First-principles data

| Compound | Space group | Case | Theory | Remark | Result |
|---|---|---|---|---|---|
| Au3Pd | I4/mmm | on the lattice of Au3Cu | LDA | doubtful | mean Fermi velocity 9.953 10⁵ m/s |
| D022 NbPd$_{3}$ | - | -2.4% biaxial strain in the (001) plane | GGA-PBEsol | - | mean Fermi velocity 4.621 10⁵ m/s; energy relative to the unstrained cell 19.18 meV/atom; mean in-plane stress, positive in tension -8.806 GPa |
| CdTa2Mo | P4/mmm | on the lattice of CdZr2Mo | vdW-DF-C09 | doubtful | mean Fermi velocity 2.661 10⁵ m/s |
| VPt$_{3}$ | Pm$\bar{3}$m | at 3 GPa | v2-sregTM | doubtful | mean Fermi velocity 2.748 10⁵ m/s |
| Ni$_{3}$Fe | I4/mmm | - | r²SCAN | - | mean Fermi velocity 2.829 10⁵ m/s; spin polarisation near the Fermi level -67.59 %; shear modulus (Hill average) 98.52 GPa; Young's modulus (Hill average) 255.5 GPa; elastic constant C11 286.1 GPa; elastic constant C12 172.2 GPa |
| TiAu$_{2}$ | I4/mmm | -0.75% biaxial strain in the (110) plane | AM05 | - | mean Fermi velocity 1.674 10⁵ m/s |
| NbZrN$_{2}$ | P$\bar{6}$m2 | on the lattice of HfZrN2 | PBEsol+SOC | doubtful | mean Fermi velocity 4.007 10⁵ m/s |
| AuPTe | Cm | +2.4% uniaxial strain along [010], other dimensions held | GGA-PBEsol | doubtful | mean Fermi velocity 6.445 10⁵ m/s |